diamond cubic Si [Fd-3m], Ga on Si's site next to Se on Si's site, charge 0, spin 1/2, about C3v symmetry, nucleus: Se with 3 Si at 2.49 Å and 1 Ga at 2.63 Å, part of the defect, 2.49 Å from the atom with the most spin; PBEsol on HSE06 geometries (remark: probably depends on the cell's size); atomic spin population (Voronoi partitioning) 0.039 electrons